(11-21)-oriented C40 NbSi2 surface
functional: RPBE
remark: on (11−21), N next to Nb, H to Nb and Si
RPBE energy barrier for dissociative chemisorption of NH3(g): 0.26 eV
activation barrier E_a for NH3(ads) dissociation calculated with the RPBE functional: 1.24 eV
E_TS for NH3 dissociation in RPBE: 0.255 eV
dissociative chemisorption energy of NH3 with fragments on neighbouring sites at the RPBE level: -0.52 eV

(101)-oriented Co1 Sc1 Sn1 surface (Pnma)
functional: RPBE
remark: on (101), with the saddle 0.06 eV below the gas
RPBE energy barrier for dissociative chemisorption of NH3(g): 0.00 eV